Computed values

With TM, we obtain for cubic NiSc (110) (space group Pm-3m) (4.4 Å thin film) a work function of 3.33 eV.

With PBEsol+SOC, we obtain for the (001) surface of MnPd4 (space group I4/m) (5.9 Å film) (remark: not the ground state) a work function of 4.92 eV.

Calculations on tetragonal Ga5Mn2 (100) (space group P4/mbm) (13.0 Å thin film) with DFT-LDA yield a work function of 4.30 eV.

Calculations on orthorhombic ordered Ga0.5Al0.5As (100) (space group Imm2) (3.7 Å thin film) with DFT-LDA yield a work function of 5.48 eV.

Calculations on a film, in (10-10) orientation, of InPdTi (roughly 8 angstroms thick) with DFT-LDA yield a work function of 5.07 eV.

With DFT (r2SCAN), we obtain for the (110) surface of AuSb (space group Fm-3m) (10.0 Å film) a work function of 4.79 eV.

With MS0, we obtain for hexagonal Al3IrNb2 (10-10) (space group P63/mmc) (13.4 Å thin film) a work function of 3.89 eV.

Calculations on a film, in (110) orientation, of AgHfMgZr (approximately 9 Å thick, with Au on the outermost Ag sites) with hybrid DFT (HSE06) yield a work function of 3.75 eV.

Calculations on monoclinic Al3CoTi4 (010) (space group Cm) (6.0 Å thin film) with DFT (PBEsol) (remark: doubtful: the cells may differ in a second way, such as a distortion that only some of them made, so their differences needn't come from the stated change) yield a work function of 3.97 eV.

With r2SCAN+SOC, we obtain for the (001) surface of Ag2CuIn4 (space group C2/m) (10.5 Å film) a work function of 4.02 eV.

With hybrid DFT (HSE06), we obtain for the (001) surface of SrBiAs (space group Cmcm) (6.5 Å film) a work function of 3.79 eV.

With DFT (PBEsol), we obtain for the (100) surface of Y2Sc2Ge2N (space group I4/mmm) (6.4 Å film) a work function of 3.40 eV.

Calculations on tetragonal BIn2Sb3 (100) (space group I-4m2) (6.4 Å thin film) with hybrid DFT (HSE06) (remark: doubtful) yield a work function of 4.62 eV.

Calculations on the (110) surface of Hf2MoPd (space group P4/mmm) (4.7 Å film) with DFT (PBEsol) yield a work function of 4.18 eV.

With DFT (r2SCAN), we obtain for rhombohedral Ge2Te3 (11-20) (space group R-3m) (10.1 Å thin film) a work function of 4.94 eV.

Calculations on cubic RuSnTiV (110) (space group F-43m) (11.1 Å thin film) with hybrid DFT (HSE06) yield a work function of 4.31 eV.

With rMS-RPBEl, we obtain for a (0001) film of Mg4PdAu2 (about 15 Å thick (on the ordered crystal's own axes), with Cd for the outermost Mg) a work function of 3.80 eV.

Calculations on hexagonal Bi2SnZr6 (10-10) (space group P-62m) (6.7 Å thin film) with hybrid DFT (HSE06) yield a work function of 3.73 eV.

With hybrid DFT (HSE06), we obtain for tetragonal CoGaMn (100) (space group I4mm) (7.4 Å thin film) a work function of 3.67 eV.

With BEEF-vdW, we obtain for a film, in (100) orientation, of Pd2Pt2Sn (~9 Å slab cut parallel to {100} of the tetragonal parent structure, with Ni occupying the outermost Pd sites) a work function of 5.00 eV.

Calculations on the (100) surface of Y5Fe2 (space group C2/c) (7.7 Å film) with vdW-DF2 yield a work function of 3.00 eV.

Calculations on orthorhombic CPRu2Y (100) (space group Cmcm) (3.7 Å thin film) with hybrid DFT (HSE06) yield a work function of 4.27 eV.

With vdW-DF-cx, we obtain for monoclinic Co6FeGa3 (010) (space group P21/m) (6.0 Å thin film) a work function of 4.75 eV.

With r2SCAN+rVV10, we obtain for orthorhombic CoIr2Sc3 (010) (space group Cmmm) (6.7 Å thin film) a work function of 4.24 eV.

Calculations on monoclinic ordered PdGe0.5Si0.5 (100) (space group P21) (4.9 Å thin film) with DFT (PBEsol) yield a work function of 4.54 eV.

With DFT-LDA, we obtain for tetragonal AgMg4Sc3 (110) (space group P4/mmm) (4.9 Å thin film) a work function of 3.16 eV.

With HSEsol, we obtain for tetragonal Al4CuNi5 (110) (space group P4/mmm) (4.1 Å thin film) a work function of 4.74 eV.

Calculations on tetragonal AlNbRh2 (110) (space group P4/mmm) (6.1 Å thin film) with TM yield a work function of 4.58 eV.

Calculations on orthorhombic Al4CuNi2 (010) (space group Amm2) (6.9 Å thin film) with DFT (PBEsol) yield a work function of 4.23 eV.

Calculations on tetragonal MoNb2Zr (110) (space group P4/mmm) (4.6 Å thin film) with HSE03 yield a work function of 4.28 eV.

Calculations on cubic InY2Zn (110) (space group Fm-3m) (5.1 Å thin film) with DFT-LDA yield a work function of 3.68 eV.

With hybrid DFT (HSE06), we obtain for the (11-20) surface of Ir3Pt (space group R-3m) (5.5 Å film) a work function of 5.26 eV.